Computed values

Formula; Symmetry; Case; Functional; Result
BaCa2PAs; P4mm; +1.6% biaxial strain in the (100) plane; PBE; "elastic strain energy 3.244 meV atom⁻¹; direction-averaged in-plane stress σip (positive for tension) 0.903 GPa"
ordered Ge0.25Si0.75O2; C2/m; -0.5% biaxial strain in the (100) plane; rigid-ion Morse (force field); "elastic strain energy 0.800 meV atom⁻¹; direction-averaged in-plane stress σip (positive for tension) -3.000 GPa"
double perovskite Ba2CaMoO6; -; +1.5% biaxial strain in the (001) plane; PBE; "elastic strain energy 4.498 meV atom⁻¹; direction-averaged in-plane stress σip (positive for tension) 3.336 GPa"
ordered AlP0.8As0.2; I-4; +2.4% uniaxial strain along [001]; PBEsol; "elastic strain energy 3.090 meV atom⁻¹; uniaxial stress (+ tensile, − compressive) 2.043 GPa"
CoPt3Ni2Cu6; Pmm2; +2.4% biaxial strain in the (100) plane; EAM (force field); "elastic strain energy 9.772 meV atom⁻¹; direction-averaged in-plane stress σip (positive for tension) 5.392 GPa"
gallium(II) sulfide; -; atomically thin sheet, +3% biaxial strain in its plane; CHGNet 0.3.0 (machine-learned potential); "elastic strain energy 8.528 meV atom⁻¹; average in-plane stress (tensile positive) 1.466 N/m"
LiInO2; I41/amd; +2.4% biaxial strain in the (001) plane; RPBE; "elastic strain energy 6.546 meV atom⁻¹; direction-averaged in-plane stress σip (positive for tension) 3.562 GPa"
ordered Cd0.25Zn0.75O; Pm; -1.5% biaxial strain in the (001) plane; BLYP; "elastic strain energy 3.032 meV atom⁻¹; direction-averaged in-plane stress σip (positive for tension) -2.337 GPa"
Ga4As3Bi; Pmm2; -0.75% biaxial strain in the (001) plane; SevenNet-0 (machine-learned potential); "elastic strain energy 0.560 meV atom⁻¹; direction-averaged in-plane stress σip (positive for tension) -0.469 GPa"
ordered Hg0.2Zn0.8S; R3m; +3.6% shear strain between [0001] and [11-20]; Stillinger-Weber (force field); "elastic strain energy 1.837 meV atom⁻¹; shear stress component 0.811 GPa"
ordered Hf0.25Ti0.75Si; Pmmm; +1.5% biaxial strain in the (001) plane; SevenNet-l3i5 (machine-learned potential); "elastic strain energy 2.046 meV atom⁻¹; direction-averaged in-plane stress σip (positive for tension) 1.368 GPa"
AlBNP; P-6m2; -2% biaxial strain in the (0001) plane; PBE+D3(BJ); "elastic strain energy 22.53 meV atom⁻¹; direction-averaged in-plane stress σip (positive for tension) -13.45 GPa"
ordered CdSe0.5Te0.5; P3m1; +2.25% biaxial strain in the (0001) plane; SevenNet-l3i5 (machine-learned potential); "elastic strain energy 6.738 meV atom⁻¹; direction-averaged in-plane stress σip (positive for tension) 1.416 GPa"
CaMgZn4As4; P2/m; +1.5% shear strain between [100] and [010]; PBEsol; "elastic strain energy 0.308 meV atom⁻¹; shear stress component 0.339 GPa"
CdAs2; I4122; +2% biaxial strain in the (001) plane; PBEsol+D3(BJ); "elastic strain energy 3.461 meV atom⁻¹; direction-averaged in-plane stress σip (positive for tension) 1.231 GPa"
YScIn2N4; Cm; +1% biaxial strain in the (100) plane; r²SCAN; "elastic strain energy 2.920 meV atom⁻¹; direction-averaged in-plane stress σip (positive for tension) 3.860 GPa"